Q: What does ωB97M(2)//PBE0-D3(BJ) give for the gas-phase reaction Ga(NEt2)3 → Ga(NHEt)(NEt2)2 + C2H4 (remark: not checked against measurements)?
A: The ΔH^‡(298 K), single step is 268.9 kJ mol⁻¹.

Q: What does harmonic transition-state theory on optB88-vdW//rev-vdW-DF2 give for the hydrogen-transfer step HCOOH* + Me-amd* → HCOO* + HMe-amd* over Ir(111) (HMe-amd: N,N'-dimethylacetamidine, Me-amd: N,N'-dimethylacetamidinate) (remark: the same calculation in rev-vdW-DF2 missed its lab check on barriers)?
A: The common logarithm of the rate constant of the forward reaction in s⁻¹ per site, at 200 °C and unit coverages is 8.9, the common logarithm of the rate constant of the forward reaction in s⁻¹ per site, at 300 °C and unit coverages is 9.4, the common logarithm of the rate constant of the forward reaction in s⁻¹ per site, at 400 °C and unit coverages is 9.8 and the log10(k_rev/s⁻¹) at 300 °C, per site at unit coverages is 8.4.